First-principles data

Within r2SCAN, InV4Nb (No. 216) is found to have a states at the Fermi level of 1.15 per eV per atom.

Within r2SCAN, Nb3WMo (C2/m) is found to have a states at the Fermi level of 0.70 per eV per atom.

NiTa2Te6 (No. 12) was studied in r²SCAN+rVV10, where its states at the Fermi level equals 0.28 per eV per atom.

Sc2MgO (R-3m) was studied in r2SCAN, where its states at the Fermi level equals 0.63 per eV per atom.

HfAgRbTeSeS (No. 11) was studied in r²SCAN+rVV10, where its states at the Fermi level equals 0.056 per eV per atom.

Sn4InPd3Sr2 (No. 115) was studied in r2SCAN, where its states at the Fermi level equals 0.41 per eV per atom.

Within r2SCAN, Nb5Ta6Ti (No. 71) is found to have a states at the Fermi level of 1.33 per eV per atom.

Within r2SCAN, Ga2Ir7La3 (No. 166) is found to have a states at the Fermi level of 0.59 per eV per atom.

RuFeSrGe2 (No. 119) was studied in r2SCAN, where its states at the Fermi level equals 0.38 per eV per atom.

Within r2SCAN, Al3Zn2Zr3 (No. 63) is found to have a states at the Fermi level of 0.38 per eV per atom.

TaCoGa (P-62m) was studied in r2SCAN, where its states at the Fermi level equals 0.072 per eV per atom.

GaRh5Ti2B2 (No. 127) was studied in r2SCAN, where its states at the Fermi level equals 0.46 per eV per atom.